Calculated properties

compound  symmetry  method  elastic constant (C11) [GPa]  elastic constant (C12) [GPa]  elastic constant (C13) [GPa]  elastic constant (C33) [GPa]  elastic constant (C44) [GPa]  elastic constant (C66) [GPa]
Cr2W3V  P4/mmm  DFT (r2SCAN)  497  187  180  490  101  101